DFT results

compound	space group	method	result
K2Pt2In	Immm, no. 71	r²SCAN+rVV10	volume 26 Å³ per atom
Ac2CdAs2P2	P2_1, no. 4	DFT-r2SCAN	volume 27 Å³ per atom
KCu2Si2	I4/mmm, no. 139	DFT-r2SCAN	shear modulus 34 GPa; Young's modulus 89 GPa
Ag2Mg3Cd2I12 (001)	P2/m, no. 10	DFT-r2SCAN	ionization potential 6.5 eV